{"compound": "C10H10N2O3", "space_group": "No. 4", "method": "r²SCAN+rVV10", "d_NN(H–O) [Å]": 1.00, "d_NN(H–N) [Å]": 1.03, "d_NN(C–H) [Å]": 1.08, "d_NN(C–O) [Å]": 1.25, "d_NN(C–N) [Å]": 1.33}